Computed values

crystal & space group & theory & DOS within ~0.4 eV of E$_{F}$ [states/eV per atom] \\
\hline
NbSiC2 & P63mc & DFT-r2SCAN & 0.386 \\